First-principles data

H_i near the SiO₂/4H-SiC(11̄00) interface, distance to interface 1 = 1.8 Å, in a-SiO₂, CN(O) = 1 at q = +1, CN(O) = 1 at q = -1 / HISS (remark: one site in one model; shallow levels aren't counted; the H stays a proton, with its electrons on the stack's own atoms) / stable charge with the Fermi level at the VBM of 4H-SiC 1 e / stable charge with the Fermi level at the CBM of 4H-SiC -1 e
C dangling bond back-bonded to three Si atoms near the Al₂O₃/4H-SiC(0001) interface, 1.0 Å inside 4H-SiC from interface 2, Al₂O₃/4H-SiC on the (0001̄) C face / HISS (remark: one site in one model; shallow levels aren't counted) / stable charge with the Fermi level at the VBM of 4H-SiC 0.00 e / stable charge with the Fermi level at the CBM of 4H-SiC -1 e